Sr3GaNbO7 in I4mm, -1% biaxial strain in the (001) plane
functional: MACE-MPA-0 (machine-learned potential)
energy relative to the unstrained cell: 1.672 meV/atom
mean in-plane stress, positive in tension: -1.905 GPa

HfZrNbN3 in P3m1, +3% uniaxial strain along [0001]
functional: PBE
remark: doubtful
energy relative to the unstrained cell: 9.543 meV/atom

Cd4Hg2SSe5 in P3m1, -0.8% biaxial strain in the (11-20) plane
functional: PBE+D3(BJ)
energy relative to the unstrained cell: 0.767 meV/atom
mean in-plane stress, positive in tension: -0.466 GPa

ScAlIn2O6 in R3, (10-10) plane strained biaxially by +2.4%
functional: PBEsol
energy relative to the unstrained cell: 10.99 meV/atom
mean in-plane stress, positive in tension: 6.704 GPa